Formula, Symmetry, System, Theory, Remark, Result
the reaction NH3* + Br* → NH2* + HBr* on Mo(110) precovered with 3.6 Br per nm², -, 1.12 nm² cell, RPBE//rev-vdW-DF2, -, activation energy Ea (reference: reactants adsorbed separately) 1.89 eV; reverse reaction barrier with respect to separately adsorbed products 0.26 eV
reaction Rh(EtCp)(chd)* + O* → Rh(cyclo[CH2CHCHCHCHCH])(EtCp)* + OH* on Rh(211), -, "chd: 1,3-cyclohexadiene", harmonic transition-state theory on RPBE//rev-vdW-DF2, "a bond is so stretched that an adsorbate may be little more than its pieces; the barrier may be too low, as DFT didn't follow the whole path; a much lower path may exist", "300 °C reverse rate constant per site at unit coverages, log10(k/s⁻¹) -15.3"
one Mn atom on free-standing pristine monolayer 1T-PtSe2, -, "where it lands, in a periodic sheet of 48 atoms", r²SCAN+rVV10, -, HOMO energy referenced to vacuum at the atom-bearing face -4.82 eV; LUMO energy relative to the vacuum level on the atom's side -4.38 eV
the gas-phase abstraction Ru(EtCp)2 + CH3 → Ru(cyclo[C(CHCH3)CHCHCHCH])(EtCp) + CH4, -, -, PW6B95-D3(BJ)//ωB97X-D3(BJ), the same calculation in ωB97M-V missed its lab check on transition metals' reaction enthalpies, enthalpy of reaction at 298 K -70.5 kJ/mol
BH2N(C(CH3)(NCH(CH3)2))(CH(CH3)2) in the adsorbed state on (0001)-oriented cobalt, -, -, r²SCAN+rVV10//rev-vdW-DF2, the same calculation in rev-vdW-DF2 missed its lab check on binding energies, "ΔG_ads (harmonic approximation, 200 °C, 10 Pa) -1.09 eV; ΔG_ads (harmonic approximation, 300 °C, 10 Pa) -0.75 eV; ΔG_ads (harmonic approximation, 400 °C, 10 Pa) -0.42 eV"
Ge(110) surface with its remaining dangling bonds terminated by H, -, "reaction Ga(CH3)3(g) → Ga(CH3)2* + CH3* (dissociative adsorption) at two bonded surface atoms (bare Ge and bare Ge), in-plane supercell area 1.36 nm²", r²SCAN+rVV10, this method missed its lab check on barriers; no saddle was found; the barrier from the intact adsorbed state is unknown, activation energy from the start of the reaction path 0.00 eV
amorphous TiO2 with 4.1×10¹⁴ OH/cm², -, "reaction Ru(tmm)(CO)3 → Ru(tmm)(CO)2* + CO (Ru(tmm)(CO)3 = tricarbonyl(trimethylenemethane)ruthenium) at a full inhibitor layer of acetylacetone (enol) (bound by Hacac + OH* → C5H7O2* + H2O; 2.0 per nm²), in-plane cell area 1.46 nm²", optB88-vdW//r²SCAN+rVV10, not checked against measurements; an unconfirmed saddle; one patch of a glass that a learned potential made, "apparent barrier (transition state vs. separated reactants) 0.98 eV; energy barrier with respect to the adsorbed state 2.01 eV; ΔE‡ shift of the TS level by the inhibitor (inhibited − uninhibited, best site on each) 0.25 eV"
W(110) (clean surface), -, "Cl atom (in Cl2Mo; bonded to Mo, and to W of the surface; one of 2 alike) of reacted MoCl5 (split into Cl2Mo (on W) and 3 × Cl (on W)), at a coverage of 0.88/nm²", RPBE ΔSCF on r²SCAN+rVV10 geometries, not checked against measurements; other products may be lower, "chemical shift of the chlorine 2p3/2 binding energy relative to chlorine bonded to hydrogen in HCl vapour, corrected by adding the work function of the adsorbate-free surface -3.73 eV"
amorphous hydrogenated silicon nitride (SiN:H) with 20 atomic percent hydrogen (simulation cell Si44N62H26), -, "one H2 molecule, energetically preferred site in one glass model, centered 2.37 Å from the nearest atom of the unperturbed network, closest approach H–H at 2.38 Å", r²SCAN on r²SCAN+rVV10 geometries, not checked against measurements; the glass is a bond-switching model, "E_sol (vs. free gas, < 0 if bound) -0.07 eV"
"θ-TaN(0001), with a full layer of NH in the places of the next N", -, "H2 adsorbed, supercell area 0.89 nm², p_gas = 10 Pa", transition-state theory on r²SCAN+rVV10, not checked against measurements, "log10(θ) at adsorption-desorption equilibrium for the intact molecule, 250 °C, reactions ignored -7.8"
perovskite CaTiO3 with 6 Sn for Ti in 8 formula units, -, "one quasi-random cell, stress-free, space group P21, pseudocubic axes a ≤ b ≤ c", LDA, not checked against measurements; includes local shifts around the defects, mean Ti polar displacement ⟨ua⟩ 0.079 Å; average polar displacement of Ti along b 0.000 Å; average c-axis polar displacement of titanium atoms 0.000 Å; P_ionic from formal oxidation states 3.8 μC/cm2
"In-Ga-Zn oxide (amorphous, 1:1:2 metal atomic ratio)", -, "Ga atom (bonded to 4 O; 3.47 Å from the defect) at an O vacancy (charge +2; the missing O was bonded to 1 In, 1 Ga and 2 Zn; nearest metals Zn at 2.4 Å, Zn at 2.4 Å, Ga at 2.6 Å, Zn at 3.3 Å and Ga at 3.4 Å)", r2SCAN, "not checked against measurements; a learned potential made the glass; includes a lasting rearrangement of the glass; without the cell's charged background, about 0.2 eV higher per unit of positive charge; with the core hole its sign may differ", initial-state ΔBE(Ga 1s) vs. the Ga mean in the defect-free film -0.52 eV; initial-state ΔBE(Ga 1s) vs. the same atom without the defect -0.21 eV
CuAu-ordered Ga0.5Al0.5As, P-4m2, "K interstitial, atomically ordered alloy", HSE06, the carriers may be the host's own; a lower state may be missing; a further charge may be stable; this method missed its lab check, single stable charge state of the dopant 1 e
reactant complex of the gas-phase ligand exchange Rh(acac)(cod) + Zn(C2H5)2 → Rh(C2H5)(cod) + Zn(C2H5)(acac), -, "singlet; acac: acetylacetonate, cod: 1,5-cyclooctadiene", ωB97X-D3(BJ), -, r(Rh–O) of the scissile bond 2.04 Å; Mayer bond order (MBO) of the Rh–O bond cleaved during the reaction 0.78; r(Zn–C) of the scissile bond 1.97 Å; Mayer bond order (MBO) of the Zn–C bond cleaved during the reaction 0.98; Rh-C bond distance (bond that forms during the reaction) 3.82 Å; Mayer bond order for the rhodium–carbon bond established in the course of the reaction 0.00
"4H-SiC(0001), with one OH on each top Si atom", -, "etch step (*C)3Si(OH) + HCl(g) → (*C)3SiCl + H2O(g) (HCl replacing OH), 0.98 nm² cell", r²SCAN+rVV10, on the hexagonally stacked one of this polytype's two terraces, calculated pre-reaction bandgap of the thin slab with surface states 2.78 eV; calculated thin-slab E_gap incl. surface states after reaction and desorption of any volatile product 2.77 eV
α-quartz SiO2, P3221, "vacancy of Si, net spin 1 μB at charge -3 and 0 μB at charge -4, in a metastable form at charge -3", HISS, an unsure charge correction; this method missed its lab check, ε(3-/4-) − Ev 5.89 eV; Ec − ε(3-/4-) 3.08 eV